Calculated properties

aqueous equilibrium [Zn(C2H4NO2)2(H2O)2] + C2H4NO2⁻ ⇌ [Zn(C2H4NO2)3]⁻ + 2 H2O, ligand, in any protonation state: glycinate
functional: r2SCAN-D4/SMD//B3LYP-D4 with 12 explicit outer waters
remark: the same calculation in ωB97M-V/SMD missed its lab check; the method's mean absolute error on like measurements is 2.9 log units
binding constant expressed as log10 K at 25 °C: 3.1